First-principles data

r²SCAN gives Ba3 O7 Pd2 (space group I4/mmm) a states at the Fermi level per eV per atom of its element (Ba 5d) of 0.057, a states at the Fermi level per eV per atom of its element (Pd 4d) of 1.22 and a states at the Fermi level per eV per atom of its element (O 2p) of 0.52.